Calculated properties

- NbSi in F-43m: optB88-vdW (remark: doubtful: it includes the strain energy of another functional's geometry) energy difference ΔE with respect to the Cmmm phase 1086 meV per atom
- U3O8 in Cmmm, started as C222: HSE (remark: doubtful: it includes the strain energy of another functional's geometry) energy difference ΔE with respect to the Cmmm phase 0.02 meV per atom